Calculated properties

Within PBE, trigonal LaO3Y [P3m1] is found to have a second-order elastic constant C33 of 141.1 GPa, a second-order elastic constant C44 of 62.35 GPa, a VRH Poisson's ratio of 0.383, a speed of sound (longitudinal, polycrystalline) of 5.183 km/s, a polycrystalline shear wave velocity of 2.261 km/s and a θD from elastic constants of 306.7 K.
In the lab, CdTe (F-43m) shows a Poisson's ratio of 0.4. In the lab, CdTe (cubic, F-43m) shows a Debye temperature of 162 K (300 K). In the lab, CdTe (zincblende, F-43m) shows a longitudinal speed of sound of 3.4 km/s (300 K) and a transverse speed of sound of 1.7 km/s (300 K). wurtzite CdTe [P63mc] (starting from the wurtzite structure) was studied in PBEsol+D3(BJ), where its second-order elastic constant C33 equals 73.78 GPa, its second-order elastic constant C44 equals 9.97 GPa, its VRH Poisson's ratio equals 0.385, its speed of sound (longitudinal, polycrystalline) equals 3.215 km/s, its polycrystalline shear wave velocity equals 1.391 km/s and its θD from elastic constants equals 145.5 K.
tetragonal Be3CdO4 [I-42m] was studied in PBE, where its second-order elastic constant C33 equals 201.4 GPa, its second-order elastic constant C44 equals 101.5 GPa, its VRH Poisson's ratio equals 0.295, its speed of sound (longitudinal, polycrystalline) equals 7.604 km/s, its polycrystalline shear wave velocity equals 4.100 km/s and its θD from elastic constants equals 656.2 K.
Within LDA, trigonal ordered GaTe0.25Se0.25S0.5 [P3m1] is found to have a second-order elastic constant C33 of 39.78 GPa, a second-order elastic constant C44 of 12.29 GPa and a VRH Poisson's ratio of 0.251.
Within PBEsol, tetragonal Br4Cl2Cs2Sn [I4/mmm] is found to have a second-order elastic constant C33 of 16.92 GPa, a second-order elastic constant C44 of 7.40 GPa, a VRH Poisson's ratio of 0.263, a speed of sound (longitudinal, polycrystalline) of 2.122 km/s, a polycrystalline shear wave velocity of 1.204 km/s and a θD from elastic constants of 123.2 K.
trigonal ordered CuIn0.5Al0.5O2 [P-3m1] was studied in r2SCAN+rVV10, where its second-order elastic constant C33 equals 478.2 GPa, its second-order elastic constant C44 equals 26.15 GPa, its VRH Poisson's ratio equals 0.354, its speed of sound (longitudinal, polycrystalline) equals 6.237 km/s, its polycrystalline shear wave velocity equals 2.966 km/s and its θD from elastic constants equals 438.3 K.
Measurements on Se (amorphous) find a Poisson's ratio of 0.329 (glass), a longitudinal speed of sound of 1.84 km/s (290 K) and a transverse speed of sound of 0.96 km/s (290 K). Measurements on Se (hexagonal, P3121) find a Debye temperature of 151.7 K (calorimetric). Within LDA, Se [P3121] is found to have a second-order elastic constant C33 of 117.8 GPa, a second-order elastic constant C44 of 47.69 GPa, a VRH Poisson's ratio of 0.234, a speed of sound (longitudinal, polycrystalline) of 3.572 km/s, a polycrystalline shear wave velocity of 2.104 km/s and a θD from elastic constants of 244.0 K.
hexagonal LiNaS [P63/mmc] was studied in PBE, where its second-order elastic constant C33 equals 32.58 GPa, its second-order elastic constant C44 equals 22.41 GPa, its VRH Poisson's ratio equals 0.224, its speed of sound (longitudinal, polycrystalline) equals 5.683 km/s, its polycrystalline shear wave velocity equals 3.391 km/s and its θD from elastic constants equals 426.0 K.
delafossite CuAlO2 [R-3m] was studied in PBE, where its second-order elastic constant C33 equals 515.5 GPa, its second-order elastic constant C44 equals 41.39 GPa, its VRH Poisson's ratio equals 0.288, its speed of sound (longitudinal, polycrystalline) equals 7.405 km/s, its polycrystalline shear wave velocity equals 4.043 km/s and its θD from elastic constants equals 616.9 K.
trigonal As2Be2Cu [P-3m1] was studied in LDA, where its second-order elastic constant C33 equals 186.6 GPa, its second-order elastic constant C44 equals 35.03 GPa, its VRH Poisson's ratio equals 0.332, its speed of sound (longitudinal, polycrystalline) equals 5.240 km/s, its polycrystalline shear wave velocity equals 2.630 km/s and its θD from elastic constants equals 366.6 K.
hexagonal S3W [P6/mmm] was studied in PBEsol, where its second-order elastic constant C33 equals 216.7 GPa, its second-order elastic constant C44 equals 18.22 GPa, its VRH Poisson's ratio equals 0.275, its speed of sound (longitudinal, polycrystalline) equals 5.604 km/s, its polycrystalline shear wave velocity equals 3.124 km/s and its θD from elastic constants equals 344.1 K.
In the lab, MgO (periclase, Fm-3m) shows a longitudinal speed of sound of 9.68 km/s and a Debye temperature of 946 K (single crystal). In the lab, MgO (rock salt, Fm-3m) shows a Poisson's ratio of 0.185 (300 K, Hill average of single-crystal constants, ultrasonic pulse) and a transverse speed of sound of 6.039 km/s (293 K, Hill average of single-crystal constants, resonance). wurtzite MgO was studied in PBEsol, where its second-order elastic constant C33 equals 105.1 GPa, its second-order elastic constant C44 equals 61.56 GPa, its VRH Poisson's ratio equals 0.339, its speed of sound (longitudinal, polycrystalline) equals 7.716 km/s, its polycrystalline shear wave velocity equals 3.812 km/s and its θD from elastic constants equals 559.1 K.